First-principles data

Within PBE, a two-dimensional (2D) nanosheet of Sb4PTe5 (two dopants in close proximity) (remark: doubtful) is found to have an E(pair) − E(isolated defects) of 0.128 eV.

VCr5Si2 (P-4m2) was studied in PBEsol, where its density of electronic states g(E) within roughly 0.4 eV on either side of the Fermi level equals 0.630 states/eV per atom and its energy relative to the composition-weighted average of V3Si and Cr3Si in their Pm-3n forms equals -26.99 meV per atom.

Within r²SCAN, Ti-site Mo (site 1 of 2) in Ti2HfCN2 (#44) (sublattice concentration 1/10) (remark: doubtful: it includes the strain energy of another functional's geometry) is found to have a ΔE_sub of 2.7 eV.

Within revTPSS, a two-dimensional (2D) nanosheet of In3AlGa2Se6 is found to have an electron effective mass of 0.19 mₑ.

Within PBE+D3(BJ), WMoO4 (P-6m2) (remark: doubtful) is found to have a static relative permittivity of 11.

GaAlN2 (#166) was studied in HSE06@PBE, where its calculated lowest direct band-gap energy E_dir equals 4.170 eV.

A (100) film of W3Mo2 (about 13 Å thick ({211} on the underlying cubic axes)) was studied in PBE, where its a-axis lattice constant equals 2.747 Å, its b equals 4.486 Å, its mean nearest-neighbour distance equals 2.645 Å and its out-of-plane distance between the outermost atoms equals 11.30 Å.

Within PBE, a (10-10) slab of CoCuSn2 (#164) (3.4 Å thick film) (remark: doubtful: it includes the strain energy of another functional's geometry) is found to have a surface energy per unit area of 1.0 J/m2.